{"formula": "TaTcIrAl intermetallic", "sg": "#216", "case": "Nb_{Ta}, 25% Nb substitution", "xc": "PBEsol+DMFT", "highest long-lived on-site d-electron moment in the paramagnetic (PM) phase [μB]": 0.000, "max. d-shell μ_inst [μB]": 1.640}
{"formula": "orthorhombic YNiO3", "case": "(100)-oriented surface, 5.5 Å thick film", "xc": "PBEsol+DMFT", "highest long-lived on-site d-electron moment in the paramagnetic (PM) phase [μB]": 0.965, "max. d-shell μ_inst [μB]": 1.354}
{"formula": "Co8Sn intermetallic", "sg": "#139", "case": "(100)-oriented surface, 11.3 Å thick film", "xc": "PBEsol+DMFT", "highest long-lived on-site d-electron moment in the paramagnetic (PM) phase [μB]": 1.218, "max. d-shell μ_inst [μB]": 1.742, "mass enhancement factor": 2.722}
{"formula": "nickel tin telluride Ni2SnTe2", "sg": "#194", "xc": "PBEsol+DMFT", "highest long-lived on-site d-electron moment in the paramagnetic (PM) phase [μB]": 0.066, "max. d-shell μ_inst [μB]": 0.978, "mass enhancement factor": 1.190}
{"formula": "Co2Cu2Ni3 intermetallic", "sg": "#2", "xc": "PBEsol+DMFT", "highest long-lived on-site d-electron moment in the paramagnetic (PM) phase [μB]": 1.179, "max. d-shell μ_inst [μB]": 1.701, "mass enhancement factor": 2.811}
{"formula": "barium lanthanum ruthenium oxide Ba2LaRuO6", "sg": "#2", "xc": "PBEsol+DMFT", "remark": "not the ground state", "highest long-lived on-site d-electron moment in the paramagnetic (PM) phase [μB]": 2.399, "max. d-shell μ_inst [μB]": 2.710}
{"formula": "MgPtPd4", "sg": "Cmmm", "case": "(100) surface, 3.9 Å film", "xc": "PBEsol+DMFT", "highest long-lived on-site d-electron moment in the paramagnetic (PM) phase [μB]": 0.059, "max. d-shell μ_inst [μB]": 0.670, "mass enhancement factor": 1.069}
{"formula": "MgFeRhPt intermetallic", "sg": "#216", "xc": "PBEsol+DMFT", "highest long-lived on-site d-electron moment in the paramagnetic (PM) phase [μB]": 2.953, "max. d-shell μ_inst [μB]": 3.072}
{"formula": "sodium lithium manganese sulfide NaLiMnS2", "sg": "#1", "xc": "PBEsol+DMFT", "highest long-lived on-site d-electron moment in the paramagnetic (PM) phase [μB]": 4.752, "max. d-shell μ_inst [μB]": 4.778}
{"formula": "titanium cobalt germanide Ti4Co7Ge6", "sg": "#229", "case": "Sc_{Ti}, 1 of 8 replaced", "xc": "PBEsol+DMFT", "highest long-lived on-site d-electron moment in the paramagnetic (PM) phase [μB]": 0.136, "max. d-shell μ_inst [μB]": 1.610}
{"formula": "V2FeNiSn2 intermetallic", "sg": "#122", "case": "(110)-oriented surface, 6.1 Å thick film", "xc": "PBEsol+DMFT", "highest long-lived on-site d-electron moment in the paramagnetic (PM) phase [μB]": 1.961, "max. d-shell μ_inst [μB]": 2.644, "mass enhancement factor": 2.042}
{"formula": "rock-salt MgSe", "sg": "#225", "case": "Mg-site vanadium, 1 of 16 replaced", "xc": "PBEsol+DMFT", "highest long-lived on-site d-electron moment in the paramagnetic (PM) phase [μB]": 2.991, "max. d-shell μ_inst [μB]": 3.090}
{"formula": "calcium vanadium oxide Ca2VO3", "sg": "#71", "xc": "PBEsol+DMFT", "highest long-lived on-site d-electron moment in the paramagnetic (PM) phase [μB]": 2.926, "max. d-shell μ_inst [μB]": 2.998}
{"formula": "CoCu2 intermetallic", "sg": "#10", "xc": "PBEsol+DMFT", "highest long-lived on-site d-electron moment in the paramagnetic (PM) phase [μB]": 1.107, "max. d-shell μ_inst [μB]": 1.664, "mass enhancement factor": 3.170}
{"formula": "γ-MnO2", "sg": "#12", "xc": "PBEsol+DMFT", "remark": "not the ground state", "highest long-lived on-site d-electron moment in the paramagnetic (PM) phase [μB]": 2.906, "max. d-shell μ_inst [μB]": 3.115}
{"formula": "Ni2CuSb", "sg": "Fm-3m", "xc": "PBEsol+DMFT", "highest long-lived on-site d-electron moment in the paramagnetic (PM) phase [μB]": 0.043, "max. d-shell μ_inst [μB]": 0.919}